Computed values

r2SCAN gives rhombohedral ordered ZnS0.8Te0.2 (space group R3m) a mean electron effective mass of 0.18 electron masses.
TASK predicts that orthorhombic Ga2Sc2BN5 (space group Imm2) has a mean electron effective mass of 0.34 electron masses.
r²SCAN+D4 predicts that monoclinic Cs2LaBiS4 (space group P2/m) has a mean electron effective mass of 0.41 electron masses.
mBJ predicts that rhombohedral RbSnP (space group R3m) (remark: doubtful) has a mean electron effective mass of 0.44 electron masses.
LDA predicts that cubic VCoSi (space group F-43m) has a mean electron effective mass of 0.32 electron masses.
r2SCAN gives monoclinic SnZn4Te2Se3 (space group Cm) a mean electron effective mass of 0.88 electron masses.
r2SCAN predicts that HgMgZnS3 (space group Cm) has a mean electron effective mass of 0.17 electron masses.
HISS predicts that tetragonal Hg2SnSiAs4 (space group I-4) has a mean electron effective mass of 0.03 electron masses.